MgPd(110) on a HfTe2(0001) substrate, coincidence cell 2 by r2SCAN+rVV10 => separation work 0.880 J m-2, d_min (film–substrate) 2.72 Å, contact potential difference Φ(MgPd) − Φ(HfTe2) -0.621 eV
Im-3m Mo(110) on Pm-3m ErMg(110) by r2SCAN+rVV10 => separation work 3.33 J m-2, d_min (film–substrate) 2.75 Å, contact potential difference Φ(Mo) − Φ(ErMg) 0.992 eV
Pnma GdGaO3(100) on Fm-3m NaBr(110) by r2SCAN+rVV10 => separation work 0.645 J m-2, d_min (film–substrate) 2.39 Å, interface dipole -0.319 eV
monoclinic BiVO4(010) on a SiO2(001) (P41212) substrate by r2SCAN+rVV10 => d_min (film–substrate) 1.65 Å, interface dipole -1.57 eV
PdTe(10-10) on an AuSn(10-10) substrate by r2SCAN+rVV10 => separation work 1.56 J m-2, d_min (film–substrate) 2.74 Å, contact potential difference Φ(PdTe) − Φ(AuSn) 0.600 eV
hexagonal MoS2(0001) on a Ba3As2O8(0001) substrate by r2SCAN+rVV10 => separation work 0.322 J m-2, d_min (film–substrate) 3.54 Å, interface dipole 0.475 eV
Sr3V2O8(0001) on a KZnF3(100) substrate by r2SCAN+rVV10 with HSE06 band edges => valence-band edge of Sr3V2O8 above that of KZnF3 1.22 eV, conduction-band edge of Sr3V2O8 above that of KZnF3 0.0712 eV
Rb2TeCl6(100) on a TaON(100) substrate by r2SCAN+rVV10 => separation work 0.384 J m-2, d_min (film–substrate) 2.66 Å, interface dipole -2.30 eV